[PBE0-D3(BJ)//ωB97X-D3(BJ)] entrance-channel complex of the gas-phase MoCl4 + Si2Cl6 → Mo(SiCl3)Cl3 + SiCl4 silylation, in the S = 1 spin state (remark: not checked against measurements): H − H(separated reactants) at 298 K = -10.9 kJ mol⁻¹
[PBE0-D3(BJ)//ωB97X-D3(BJ)] reactant complex of the gas-phase ligand exchange TaCp(CO)4 + AlH3 → TaH(CO)4 + AlH2Cp, S = 0 (remark: not checked against measurements): H − H(separated reactants) at 298 K = -41.1 kJ mol⁻¹
[r2SCAN-D4//ωB97X-D3(BJ)] pre-reactive complex for the protonolysis reaction NiCl2 + HI → NiClI + HCl in the gas phase, in the S = 1 spin state (remark: not checked against measurements): H − H(separated reactants) at 298 K = -44.2 kJ mol⁻¹
[PBE0-D3(BJ)//ωB97X-D3(BJ)] reactant complex of the gas-phase abstraction TaH3Cp2 + NH2 → TaH2Cp2 + NH3, in the doublet electronic state (remark: not checked against measurements; strong spin-orbit coupling is left out): H − H(separated reactants) at 298 K = -15.3 kJ mol⁻¹
[PBE0-D3(BJ)//ωB97X-D3(BJ)] reactant complex of the gas-phase abstraction Ru(MeCp)2 + O → Ru(cyclo[C(CH2)CHCHCHCH])(MeCp) + OH, in the S = 1 spin state (remark: not checked against measurements): H − H(separated reactants) at 298 K = -39.6 kJ mol⁻¹
[PW6B95-D3(BJ)//ωB97X-D3(BJ)] product complex of the gas-phase silylation Cu(iPr-amd) + Si2Cl6 → Cu(SiCl3) + SiCl3N(C(CH3)(NCH(CH3)2))(CH(CH3)2), singlet; iPr-amd: N,N'-diisopropylacetamidinate (remark: not checked against measurements): H − H(separated reactants) at 298 K = -243.9 kJ mol⁻¹
[ωB97M-V//ωB97X-D3(BJ)] the reactant complex of the gas-phase insertion SiH(N(CH3)2)3 + SiCl2 → CH3N(CH3)Si(N(CH3)2)(SiHCl2)N(CH3)CH3, singlet (remark: not checked against measurements): H − H(separated reactants) at 298 K = -84.9 kJ mol⁻¹
[PBE0-D3(BJ)//ωB97X-D3(BJ)] product complex of the gas-phase silylation MoCp2Cl2 + SiH4 → Mo(SiH3)CpCl2 + CpH, S = 0 (remark: not checked against measurements): H − H(separated reactants) at 298 K = 28.3 kJ mol⁻¹
[PW6B95-D3(BJ)//ωB97X-D3(BJ)] product complex of the gas-phase protolysis InCp + HCl → InCl + CpH, S = 0 (remark: not checked against measurements): H − H(separated reactants) at 298 K = -57.2 kJ mol⁻¹
[r2SCAN-D4//ωB97X-D3(BJ)] initial complex of WH(O)2Cl with BH3 on the gas-phase ligand-exchange pathway to WH2(O)2 + BH2Cl, S = 0 (remark: not checked against measurements): H − H(separated reactants) at 298 K = -152.5 kJ mol⁻¹
[ωB97M-V//ωB97X-D3(BJ)] pre-abstraction complex for Nb(CH3O)5 + NH2 → Nb(CH3O)4(HCHO) + NH3 (gas phase), in the doublet electronic state (remark: not checked against measurements): H − H(separated reactants) at 298 K = -43.4 kJ mol⁻¹
[PW6B95-D3(BJ)//ωB97X-D3(BJ)] initial complex of ZrH3Cl with BH3 on the gas-phase ligand-exchange pathway to ZrH4 + BH2Cl, S = 0 (remark: not checked against measurements): H − H(separated reactants) at 298 K = -255.3 kJ mol⁻¹
[ωB97M-V//ωB97X-D3(BJ)] gas-phase complex formed between WCl5 and CH3C(O)OH before protolysis releases HCl and leaves W(CH3C(O)O)Cl4, in the doublet electronic state (remark: not checked against measurements; strong spin-orbit coupling is left out): H − H(separated reactants) at 298 K = -95.7 kJ mol⁻¹
[PBE0-D3(BJ)//ωB97X-D3(BJ)] the reactant complex of the gas-phase abstraction Pt(MeCp)(CH3)3 + Br → Pt(MeCp)(CH2)(CH3)2 + HBr, doublet (remark: not checked against measurements): H − H(separated reactants) at 298 K = -84.0 kJ mol⁻¹
[PW6B95-D3(BJ)//ωB97X-D3(BJ)] the product complex of the gas-phase ligand exchange Rh(C2H4)2(acac) + Si2H6 → RhH(C2H4)2 + CH3C(O)CHC(CH3)OSiH2SiH3, singlet; acac: acetylacetonate (remark: not checked against measurements): H − H(separated reactants) at 298 K = -83.8 kJ mol⁻¹
[r2SCAN-D4//ωB97X-D3(BJ)] reactant complex of the gas-phase addition Ta((CH3)3CN)(N(CH3)2)3 + HCl → Ta((CH3)3CNH)(N(CH3)2)3Cl, S = 0 (remark: not checked against measurements): H − H(separated reactants) at 298 K = -51.9 kJ mol⁻¹
[ωB97M-V//ωB97X-D3(BJ)] the reactant complex of the gas-phase protolysis PtF5I + HI → PtF4I2 + HF, triplet (remark: not checked against measurements; strong spin-orbit coupling is left out): H − H(separated reactants) at 298 K = -70.4 kJ mol⁻¹
[PBE0-D3(BJ)//ωB97X-D3(BJ) (ωB97X-V for some structures)] reactant complex of the gas-phase ligand exchange MoO2(acac)2 + AlCl3 → MoO2(acac)Cl + Al(acac)Cl2, singlet; acac: acetylacetonate (remark: not checked against measurements): H − H(separated reactants) at 298 K = -181.0 kJ mol⁻¹
[PW6B95-D3(BJ)//ωB97X-D3(BJ)] intermediate in the gas-phase ligand metathesis HfH(CH3O)3 + BH3 → HfH2(CH3O)2 + BH2OCH3, in the singlet state, with the new bonds and those yet to be cleaved (remark: not checked against measurements): H − H(separated reactants) at 298 K = -128.7 kJ mol⁻¹
[r2SCAN-D4//ωB97X-D3(BJ)] the reactant complex of the gas-phase ligand exchange BBr3 + Al(C2H5)3 → BBr2CH2CH3 + Al(C2H5)2Br, singlet (remark: not checked against measurements): H − H(separated reactants) at 298 K = -24.8 kJ mol⁻¹
[r2SCAN-D4//ωB97X-D3(BJ)] pre-reactive complex for the protonolysis reaction Mo(CH3O)Cl3 + CH3OH → Mo(CH3O)2Cl2 + HCl in the gas phase, in the S = 1 spin state (remark: not checked against measurements): H − H(separated reactants) at 298 K = -86.3 kJ mol⁻¹
[ωB97M-V//ωB97X-D3(BJ)] exit-channel complex of the gas-phase BBr3 + AlI3 → BBr2I + AlBrI2 ligand exchange, S = 0 (remark: not checked against measurements): H − H(separated reactants) at 298 K = -26.9 kJ mol⁻¹
[r2SCAN-D4//ωB97X-D3(BJ)] intermediate in the mechanism of Ir(SiHCl2)(CO)3 + HCl formation from IrCl(CO)3 + SiH2Cl2 by vapor-phase silylation, S = 0, has the new Ir–Si bond and the Ir–Cl bond to be cleaved, lacks the other reacting bonds (remark: not checked against measurements): H − H(separated reactants) at 298 K = -67.2 kJ mol⁻¹
[PBE0-D3(BJ)//ωB97X-D3(BJ)] reactant complex of the gas-phase abstraction Al(CH3CH(CH3)O)(CH3)2 + O → Al(CH3CH(CH3)O)(CH2)(CH3) + OH, in the S = 1 spin state (remark: not checked against measurements): H − H(separated reactants) at 298 K = -152.7 kJ mol⁻¹
[PW6B95-D3(BJ)//ωB97X-D3(BJ)] pre-reactive complex for the protonolysis reaction Mo(NH2)Cl3 + NH3 → Mo(NH2)2Cl2 + HCl in the gas phase, in the S = 1 spin state (remark: not checked against measurements): H − H(separated reactants) at 298 K = -112.3 kJ mol⁻¹
[r2SCAN-D4//ωB97X-D3(BJ)] reactant complex of the gas-phase abstraction Ir(Me-amd)(CO)2 + H → Ir(CH3NC(CH2)NCH3)(CO)2 + H2, doublet; Me-amd: N,N'-dimethylacetamidinate (remark: not checked against measurements): H − H(separated reactants) at 298 K = -148.4 kJ mol⁻¹
[ωB97M-V//ωB97X-D3(BJ)] reactant complex of the gas-phase abstraction Sc(Me-amd)Cp2 + OH → Sc(CH3NC(CH2)NCH3)Cp2 + H2O, doublet; Me-amd: N,N'-dimethylacetamidinate (remark: not checked against measurements): H − H(separated reactants) at 298 K = -26.5 kJ mol⁻¹
[ωB97M-V//ωB97X-D3(BJ)] exit-channel complex of the gas-phase WH2Br3 + AlH3 → WH3Br2 + AlH2Br ligand exchange, in the doublet electronic state (remark: not checked against measurements; strong spin-orbit coupling is left out): H − H(separated reactants) at 298 K = -190.9 kJ mol⁻¹
[r2SCAN-D4//ωB97X-D3(BJ)] intermediate in the gas-phase ligand metathesis Al(C2H5)2F + Zn(C2H5)2 → Al(C2H5)3 + Zn(C2H5)F, singlet, containing both reactant and product bonds, off the reaction pathway (remark: not checked against measurements): H − H(separated reactants) at 298 K = -72.2 kJ mol⁻¹
[ωB97M-V//ωB97X-D3(BJ)] the reactant complex of the gas-phase protolysis Ga(CH3)(OH)2 + H2O → Ga(OH)3 + CH4, singlet (remark: not checked against measurements): H − H(separated reactants) at 298 K = -51.0 kJ mol⁻¹
[PW6B95-D3(BJ)//ωB97X-D3(BJ)] reactant complex of the gas-phase abstraction Mo((CH3)3CN)2(N(CH3)2)2 + OH → Mo(CH3C(CH2)(CH3)N)((CH3)3CN)(N(CH3)2)2 + H2O, in the doublet electronic state (remark: not checked against measurements): H − H(separated reactants) at 298 K = -154.9 kJ mol⁻¹
[ωB97M-V//ωB97X-D3(BJ)] intermediate in the gas-phase ligand metathesis TaH2I3 + BH3 → TaH3I2 + BH2I, in the singlet state, with the new bonds and those yet to be cleaved (remark: not checked against measurements): H − H(separated reactants) at 298 K = -103.7 kJ mol⁻¹